Calculated properties

Compound	Symmetry	measured	Theory	Formation energy [eV per atom]
Sc$_{3}$GaO$_{6}$ (scandium gallium oxide)	Ia$\bar{3}$	-	hybrid DFT (HSE06)	-3.25
La$_{5}$InTe$_{4}$ (lanthanum indium telluride)	I4/m	-	r²SCAN+rVV10	-1.61
ordered Cd$_{0.75}$Zn$_{0.25}$S	I$\bar{4}$2m	-	r²SCAN+rVV10	-0.82
RaCuZnF7	P21/c	-	r²SCAN+U	-2.72
Ti$_{4}$AlC$_{2}$ (titanium aluminum carbide)	Cmcm	-	DFT (r2SCAN)	-0.71
Pb$_{3}$Ti$_{2}$O$_{7}$ (lead titanium oxide)	I4/mmm	-	DFT (r2SCAN)	-2.26
Ho$_{2}$Al$_{2}$Ge$_{3}$ (holmium aluminum germanide)	C2/m	-	DFT (r2SCAN)	-0.62
ScPtSn intermetallic	P$\bar{6}$2c	-	DFT (PBEsol)	-1.05
VW$_{2}$C$_{2}$ (vanadium tungsten carbide)	R$\bar{3}$m	-	DFT (r2SCAN)	-0.20
melilite-type ZnSr$_{2}$Ge$_{2}$O$_{7}$	-	-	r²SCAN+rVV10	-2.43
Li$_{5}$NiMn$_{2}$O$_{8}$ (lithium nickel manganese oxide)	C2/m	-	r²SCAN+U	-1.99
HfTa3C2	P-3m1	-	DFT (r2SCAN)	-0.69
2H-CoAgO$_{2}$	P6$_{3}$/mmc	-	DFT (r2SCAN)	-1.00
ordered Cu$_{3}$Ta$_{0.5}$Nb$_{0.5}$S$_{4}$	P$\bar{4}$m2	-	hybrid DFT (HSE06)	-0.75
ordered ZnSnSb$_{1.5}$As$_{0.5}$	C2	-	r²SCAN+rVV10	-0.11
CaTe (calcium telluride)	I$\bar{4}$m2	CaTe (NaCl type, Fm-3m): formation enthalpy = -65 kcal/mol (298 K)	r²SCAN+rVV10	-1.63
ZnI$_{2}$O$_{6}$	P2$_{1}$	-	r²SCAN+U	-0.72
SmAuAs$_{2}$ (samarium gold arsenide)	Pnma	-	DFT (r2SCAN)	-0.87
Ca$_{2}$Zr$_{3}$O$_{8}$ (calcium zirconium oxide)	C2/m	-	DFT (r2SCAN)	-3.58
ordered Mg$_{0.5}$Cd$_{0.5}$O	Pna2$_{1}$	-	HSEsol	-1.90
Mg$_{3}$Nb$_{6}$O$_{11}$ (magnesium niobium oxide)	P$\bar{3}$m1	-	hybrid DFT (HSE06)	-2.56
GeO2	P-31m	GeO2 (phase not stated): formation enthalpy = -131.7 kcal/mol (298 K)	r²SCAN+U	-1.79
TiTa$_{6}$Mo$_{5}$ intermetallic	Cmmm	-	r²SCAN+rVV10	-0.15
polar Dion–Jacobson phase Nb$_{2}$NdCsO$_{7}$	-	-	DFT (r2SCAN)	-3.08